Calculated properties

We ran HSE on AuKNa₂S₂ (space group Pnnm, No. 58) and found that its bulk modulus is 17 GPa.

We ran SevenNet-l3i5 (machine-learned potential) on HfCuAl (space group P-6m2) and found that its bulk modulus is 130 GPa.